With ωB97X-V, we obtain for the product adduct in the gas-phase ligand-exchange reaction of WO(CH3)2F2 with Al(CH3)3 to give WO(CH3)3F and Al(CH3)2F (singlet spin state) a F–Al distance for the extra bond between the two reactants of 1.82 Å, a Mayer bond order for the additional inter-reactant F-Al bond of 0.58 and a net charge of the first reactant fragment from Hirshfeld population analysis of -0.03 e.